Simulation summary

formula, symmetry, system, theory, remark, result
polar orthorhombic HfO2, Pca2_1, "migration of the Ta interstitial, path: the lowest for long-range travel along one line, charge +2", PBEsol, depends on the cell's size; a rival form or path lies close; the supercell may bias an open shell's anisotropy; not checked against measurements, slope of the migration barrier with tensile biaxial strain in the (001) plane -110 meV/%; slope of the migration barrier with tensile strain under uniaxial stress along [100] -96 meV/%
w-AlN, -, "migration of the Ni interstitial, path: the lowest for long-range travel within one plane, charge +2", r²SCAN, the supercell may bias an open shell's anisotropy; not checked against measurements, slope of the migration barrier with tensile biaxial strain in the (001) plane 78 meV/%; slope of the migration barrier with tensile strain under uniaxial stress along [100] (minimum over orientations) 25 meV/%; slope of the migration barrier with tensile strain under uniaxial stress along [100] (maximum over orientations) 29 meV/%
monoclinic ZrO2, P21/c, "Ru migration by the interstitial mechanism, path: the lowest for long-range travel along one line, charge +4", r²SCAN, a rival form or path lies close; the supercell may bias an open shell's anisotropy; not checked against measurements, slope of the migration barrier with tensile biaxial strain in the (001) plane -149 meV/%; slope of the migration barrier with tensile strain under uniaxial stress along [100] 12 meV/%
wurtzite GaN, P6_3mc, "migration of the Mn interstitial, path: the lowest for long-range travel within one plane, charge +2", r²SCAN, a rival form or path lies close; the supercell may bias an open shell's anisotropy; not checked against measurements, slope of the migration barrier with tensile biaxial strain in the (001) plane 68 meV/%; slope of the migration barrier with tensile strain under uniaxial stress along [100] (minimum over orientations) 20 meV/%; slope of the migration barrier with tensile strain under uniaxial stress along [100] (maximum over orientations) 30 meV/%
4H-SiC, -, "migration of the Cr interstitial, path: the lowest for long-range travel within one plane, charge 0", HSE06, a change of spin could lower the barrier; the supercell may bias an open shell's anisotropy; a doubtful electronic state; not checked against measurements, slope of the migration barrier with tensile biaxial strain in the (001) plane 9 meV/%; slope of the migration barrier with tensile strain under uniaxial stress along [100] (minimum over orientations) -26 meV/%; slope of the migration barrier with tensile strain under uniaxial stress along [100] (maximum over orientations) 53 meV/%
β-Si3N4, -, "migration of the Hf interstitial, path: the lowest for long-range travel along one line, charge +2", r²SCAN, the supercell may bias an open shell's anisotropy; not checked against measurements, slope of the migration barrier with tensile biaxial strain in the (001) plane -64 meV/%; slope of the migration barrier with tensile strain under uniaxial stress along [100] (minimum over orientations) -77 meV/%; slope of the migration barrier with tensile strain under uniaxial stress along [100] (maximum over orientations) 28 meV/%
beta-Ga2O3, C2/m, "Mn migration by the interstitial mechanism, path: the lowest for long-range travel along one line, charge +3", PBEsol, a rival form or path lies close; the supercell may bias an open shell's anisotropy; not checked against measurements, slope of the migration barrier with tensile biaxial strain in the (001) plane -11 meV/%; slope of the migration barrier with tensile strain under uniaxial stress along [100] 11 meV/%
bixbyite In2O3, -, "vacancy-mediated Fe diffusion on the In sublattice, path: the lowest for long-range travel, charge -3", HSE06, a rival form or path lies close; the supercell may bias an open shell's anisotropy; not checked against measurements, slope of the migration barrier with tensile biaxial strain in the (001) plane (minimum over orientations) -67 meV/%; slope of the migration barrier with tensile biaxial strain in the (001) plane (maximum over orientations) 88 meV/%; slope of the migration barrier with tensile strain under uniaxial stress along [110] (minimum over orientations) -51 meV/%; slope of the migration barrier with tensile strain under uniaxial stress along [110] (maximum over orientations) 95 meV/%
HfZrO4, Pc, "Ag migration by the interstitial mechanism, an ordered alloy, path: the lowest for long-range travel along one line, charge +2", r²SCAN, a rival form or path lies close; the supercell may bias an open shell's anisotropy; not checked against measurements, slope of the migration barrier with tensile biaxial strain in the (001) plane -92 meV/%; slope of the migration barrier with tensile strain under uniaxial stress along [100] -70 meV/%
wurtzite ZnO, P63mc, "Cr migration by the interstitial mechanism, path: the lowest for long-range travel within one plane, charge +3", HSE06, the supercell may bias an open shell's anisotropy; not checked against measurements, slope of the migration barrier with tensile biaxial strain in the (001) plane -8 meV/%; slope of the migration barrier with tensile strain under uniaxial stress along [100] (minimum over orientations) -40 meV/%; slope of the migration barrier with tensile strain under uniaxial stress along [100] (maximum over orientations) 23 meV/%
rhombohedral perovskite AlLaO3, -, "migration of the Cu interstitial, path: the lowest for long-range travel, charge +2", PBEsol, "rough, as the host's stress is far from linear; the supercell may bias an open shell's anisotropy; depends on the cell's size; not checked against measurements", slope of the migration barrier with tensile biaxial strain in the (001) plane -236 meV/%; slope of the migration barrier with tensile strain under uniaxial stress along [100] (minimum over orientations) -361 meV/%; slope of the migration barrier with tensile strain under uniaxial stress along [100] (maximum over orientations) 135 meV/%
corundum (Al2O3), -, "migration of the Co interstitial, path: the lowest for long-range travel within one plane, charge +1", HSE06, the supercell may bias an open shell's anisotropy; not checked against measurements, slope of the migration barrier with tensile biaxial strain in the (001) plane -72 meV/%; slope of the migration barrier with tensile strain under uniaxial stress along [100] (minimum over orientations) -81 meV/%; slope of the migration barrier with tensile strain under uniaxial stress along [100] (maximum over orientations) 13 meV/%
ZnGaInO4, P2/m, "migration of the Cr interstitial, with its cations ordered, path: the lowest for long-range travel along one line, charge +3", PBEsol, depends on the cell's size; a rival form or path lies close; the supercell may bias an open shell's anisotropy; not checked against measurements, slope of the migration barrier with tensile biaxial strain in the (001) plane -186 meV/%; slope of the migration barrier with tensile strain under uniaxial stress along [100] -106 meV/%
Si2N2O, Cmc2_1, "migration of the Mn interstitial, path: the lowest for long-range travel along one line, charge +2", HSE06, the supercell may bias an open shell's anisotropy; not checked against measurements, slope of the migration barrier with tensile biaxial strain in the (001) plane -110 meV/%; slope of the migration barrier with tensile strain under uniaxial stress along [100] 29 meV/%